Computed values

Pm-3m VTc(110) on Ia-3 In2O3(110) / r2SCAN+rVV10 / shortest nearest-neighbor distance across the interface 1.87 angstrom / dipole-induced potential shift at the interface 0.966 eV
Sb(0001) [R-3m] grown on Sb2S3(100) [Pnma] / r2SCAN+rVV10 / shortest nearest-neighbor distance across the interface 3.42 angstrom / dipole-induced potential shift at the interface 0.00237 eV
CoAl(111) [Pm-3m] grown on Al2O3(0001) [R-3c] / r2SCAN+rVV10 / shortest nearest-neighbor distance across the interface 1.80 angstrom / dipole-induced potential shift at the interface 1.57 eV
PtCoO2(0001) [R-3m] grown on Ge2Sb2Te5(0001) [P-3m1], fit 2 / r2SCAN+rVV10 / shortest nearest-neighbor distance across the interface 2.50 angstrom / dipole-induced potential shift at the interface 1.01 eV
Ni3Sn4(001) [C2/m] grown on InGaAs2(100) [P-4m2] [zincblende (110)] / r2SCAN+rVV10 / shortest nearest-neighbor distance across the interface 2.62 angstrom / dipole-induced potential shift at the interface -0.264 eV
Ni(100) [Fm-3m] grown on NdBO3(101) [Pnma] / r2SCAN+rVV10 / shortest nearest-neighbor distance across the interface 1.98 angstrom / dipole-induced potential shift at the interface 1.93 eV
Au(111) [Fm-3m] grown on InSe(0001) [R3m] / r2SCAN+rVV10 / shortest nearest-neighbor distance across the interface 2.73 angstrom / dipole-induced potential shift at the interface 0.692 eV
CoGa(111) [Pm-3m] grown on AlAs(111)A [F-43m], fit 2 / r2SCAN+rVV10 / shortest nearest-neighbor distance across the interface 2.21 angstrom / dipole-induced potential shift at the interface 0.596 eV
Cu3Au(110) [Pm-3m] grown on GaN(110) [F-43m] / r2SCAN+rVV10 / shortest nearest-neighbor distance across the interface 1.97 angstrom / dipole-induced potential shift at the interface -0.252 eV
NbIr3(110) [Pm-3m] grown on GaGeTe(0001) [R-3m] / r2SCAN+rVV10 / shortest nearest-neighbor distance across the interface 2.60 angstrom / dipole-induced potential shift at the interface 0.490 eV
K3Sb(0001) [P63/mmc] grown on Si(111) [Fd-3m], fit 4 / r2SCAN+rVV10 / shortest nearest-neighbor distance across the interface 2.64 angstrom
Ta(110) [Im-3m] grown on LaAlO3(110) [Pm-3m] / r2SCAN+rVV10 / shortest nearest-neighbor distance across the interface 2.15 angstrom / dipole-induced potential shift at the interface 1.99 eV
Fm-3m HfN(100) on P63/mmc Sc2O2S(0001) / r2SCAN+rVV10 / shortest nearest-neighbor distance across the interface 2.06 angstrom / dipole-induced potential shift at the interface -0.733 eV
ThTe(100) [Pm-3m] grown on Y3Al5O12(100) [Ia-3d] / r2SCAN+rVV10 / shortest nearest-neighbor distance across the interface 2.27 angstrom / dipole-induced potential shift at the interface 1.39 eV
Rh(111) [Fm-3m] grown on InSe(0001) [R3m] / r2SCAN+rVV10 / shortest nearest-neighbor distance across the interface 2.42 angstrom / dipole-induced potential shift at the interface 0.578 eV
NbN(100) [Fm-3m] grown on Ga2Se3(010) [Cc] / r2SCAN+rVV10 / shortest nearest-neighbor distance across the interface 2.68 angstrom / dipole-induced potential shift at the interface -1.73 eV